Calculated properties

DFT (PBEsol) run on Pt₅Cu in P4/mmm, no. 123 finished: intrinsic resistivity at 300 K = 12.4 micro-ohm cm
DFT (r2SCAN) run on Nb₄C₃ in I4/mmm, no. 139 finished: intrinsic resistivity at 300 K = 50.5 micro-ohm cm
DFT (PBEsol) run on Ti₂NbV₃N₆ in R3, no. 146 finished: intrinsic resistivity at 300 K = 33.1 micro-ohm cm
DFT (PBEsol) run on TiMoPtAl in Pmmm, no. 47 finished: intrinsic resistivity at 300 K = 38.3 micro-ohm cm